DFT results

1. Chevrel-phase Mo₆NaSe₈, at the r2SCAN equilibrium geometry: r²SCAN average Fermi velocity 1.75 ×10⁵ m/s